Computed values

WSTe [P-6m2], +3.6% uniaxial strain along [11-20] by SCAN => calculated band gap E_g 0.00 eV
ZrSn2N4 [Pm] by DFT (PBE) => calculated band gap E_g 0.67 eV
Ti2MnFe [P4/mmm], +2.25% biaxial strain in the (001) plane, other dimensions held by DFT (r2SCAN) (remark: doubtful) => calculated band gap E_g 0.00 eV
Ni2AsBr [#187], on the lattice of Ni2PBr by DFT (r2SCAN) => calculated band gap E_g 0.00 eV